Simulation summary

r²SCAN run on K2O9Si4 [P6_3/m] finished: K RMS displacement per axis at 0 K = 0.060 Å, Si RMS displacement per axis at 0 K = 0.040 Å, O RMS displacement per axis at 0 K = 0.056 Å